{"formula": "orthorhombic aluminum molybdate", "case": "vacant O site, 8d site (0.24, 0.18, 0.49), growth conditions most favorable to the defect", "xc": "r2SCAN with HSE06 band edges", "energy of formation for net charge +2 with the electron chemical potential at the VBM [eV]": -3.58, "energy of formation for net charge +1 with the electron chemical potential at the VBM [eV]": -0.90, "energy of formation for net charge 0 with the electron chemical potential at the VBM [eV]": 3.41}
{"formula": "ZrS", "sg": "I41md", "case": "(101) surface, ending in S over Zr, from the bulk band edges", "xc": "DFT-r2SCAN", "valence band maximum below the vacuum level [eV]": 4.03}